Calculated properties

Within r2SCAN+U, Ti₂O₃ in C2/c, monoclinic is found to have an energy of formation of -3.13 eV/atom. When Ti2O3 (β, R-3c) is measured, the formation enthalpy is -1520.9 kJ/mol, or -3.1526 eV/atom (298 K).

Nb₂MoO₆ in P2/c, monoclinic was studied in r2SCAN+U (remark: the magnetic order is undecided), where its largest atomic moment equals 1.80 μB, its magnetisation equals 0.00 T and its lead of parallel spins over the best other order equals -0.8 meV per magnetic atom.

The (11-1) facet of AuAsO₄ in C2/c, monoclinic was studied in r2SCAN meta-GGA, where its surface energy equals 0.53 J/m2.

Within r2SCAN meta-GGA, the (20-21) facet of Mn₃Ir in P6₃/mmc, hexagonal is found to have a work function of 4.27 eV.

Within r2SCAN meta-GGA, Fe₁₃Si₂ in P-1, triclinic is found to have a calculated band gap of 0.00 eV.

Within r2SCAN meta-GGA, Bi₂Ge₃Se₆ in R3m, rhombohedral is found to have a volume of 26.6 Å³/atom.

Within r2SCAN meta-GGA, CaCoSi₂ in Cmcm, orthorhombic is found to have an energy of formation of -0.48 eV/atom.

Within diffusion Monte Carlo on cohesion (with LDA's fixed nodes), stibioclaudetite (SbAsO₃) is found to have a cohesive energy by diffusion Monte Carlo of 4.08 eV per atom.

Within r2SCAN meta-GGA, the (001) facet of HfMoN in P4/nmm, tetragonal is found to have a work function of 2.95 eV.

NbNiAl in Amm2 was studied in r2SCAN meta-GGA, where its shear modulus equals 105 GPa and its Young's modulus equals 264 GPa.

TiZn₂In in P4/mmm, tetragonal was studied in r2SCAN meta-GGA, where its volume equals 16.5 Å³/atom.

Within r2SCAN+rVV10, Gd(C6H4O3N)(SO4)·2H2O in P-1 is found to have an energy of formation of -1.11 eV/atom.

BaSr₃SbAsO in I4mm, tetragonal was studied in diffusion Monte Carlo on cohesion (with LDA's fixed nodes), where its cohesive energy by diffusion Monte Carlo equals 3.97 eV per atom.

Within r2SCAN meta-GGA, W₂FeB₂ in P4/mbm, tetragonal is found to have a density of 14.07 g/cm³, an energy above competing phases of -27 meV/atom, a cohesive energy of 6.97 eV/atom and a states at Fermi level of 0.35 per eV per atom.

Within rev-vdW-DF2, TeBr₂ in P1, triclinic is found to have a density of 4.80 g/cm³ and an energy above competing phases of 26 meV/atom. As measured, TeBr2 (phase not stated) has a density of 5.24 g/cm³.

The (010) facet of MnPd₅ in Cmmm, orthorhombic was studied in r2SCAN meta-GGA, where its work function equals 4.92 eV.

Ti2SnN in P63/mmc was studied in r2SCAN meta-GGA, where its density equals 6.54 g/cm³, its energy above competing phases equals 9 meV/atom, its cohesive energy equals 5.51 eV/atom and its states at Fermi level equals 0.72 per eV per atom.

The (112) facet of TiAl3-type VPt₃ was studied in r2SCAN meta-GGA, where its work function equals 5.16 eV.

Cu₆ZnSi in P-6m2, hexagonal was studied in r2SCAN meta-GGA, where its energy of formation equals -0.07 eV/atom.

AgSbTe in Pnma, orthorhombic was studied in r2SCAN+rVV10, where its bulk modulus equals 42 GPa.

BaSiF₆ in R-3m, rhombohedral was studied in r2SCAN meta-GGA, where its net moment equals 0.00 μB/atom.

ScSbS₄ in P-1, triclinic was studied in HSE06 hybrid DFT, where its calculated least direct gap equals 2.15 eV and its calculated band gap with spin-orbit coupling equals 2.15 eV.

Within r2SCAN meta-GGA, the (001) facet of CrGa₄ in Pnnm, orthorhombic is found to have a work function of 4.46 eV.

half-Heusler TiPdSn in F-43m was studied in HSE06 hybrid DFT, where its calculated band gap equals 0.73 eV.